Calculated properties

TbSbTe3 (R3m, #160)
functional: derived from HSE06, and from the study of doping limits (r²SCAN+rVV10, against HSE06's band edges)
span between the two doping limits: 0.70 eV

Ir2Cu (P-3m1)
functional: DFT-r2SCAN
density: 18.38 g/cm³
energy above competing phases: 63 meV/atom
cohesive energy: 5.98 eV/atom
states at Fermi level: 0.69 per eV per atom